Calculated properties

Pr2Ni7P4 (130) surface (Pmn21), spin polarisation off | DFT-r2SCAN | surface energy σ: 1.3 J/m^2
FeAl3 (110) surface (P42/mnm), spin polarisation off | DFT-r2SCAN (remark: may be polar) | surface energy σ: 2.0 J/m^2
Al3Si (211) surface (Pm-3m) | DFT-r2SCAN | surface energy σ: 0.8 J/m^2
GdBiCr2O8 (310) surface (I-4m2) | r2SCAN+rVV10 | surface energy σ: 0.7 J/m^2
Tl9SmTe6 (130) surface (I4/m) | r2SCAN+rVV10 (remark: perhaps lowered by a distortion) | surface energy σ: 0.4 J/m^2
K2RuO4 (Pnma), (010) surface | DFT-r2SCAN | surface energy σ: 0.3 J/m^2
Ti6AlSb (100) surface (Pm-3) | DFT-r2SCAN | surface energy σ: 1.7 J/m^2
WRh3 (P63/mmc), (10-10) surface | DFT-r2SCAN | surface energy σ: 2.6 J/m^2
ordered BiTe0.5S2.5 (110) surface (Cmcm) | r2SCAN+rVV10 | surface energy σ: 0.2 J/m^2
GeTe3 (021) surface (Pmm2) | r2SCAN+rVV10 | surface energy σ: 0.2 J/m^2
Ta3AlC (131) surface (Cmcm) | DFT-PBEsol | surface energy σ: 2.9 J/m^2
HfGeAs (001) surface (P4/nmm) | DFT-r2SCAN | surface energy σ: 0.8 J/m^2
MnBe2 (20-21) surface (P63/mmc) | DFT-r2SCAN | surface energy σ: 2.7 J/m^2
Hf6Ni8Be15 (331) surface (Fm-3m), spin polarisation off | DFT-r2SCAN | surface energy σ: 2.6 J/m^2
BaTl8 (310) surface (I4/mmm) | r2SCAN+rVV10 | surface energy σ: 0.6 J/m^2
Nd11Ir4Tl9 (010) surface (Cmmm) | DFT-r2SCAN | surface energy σ: 1.0 J/m^2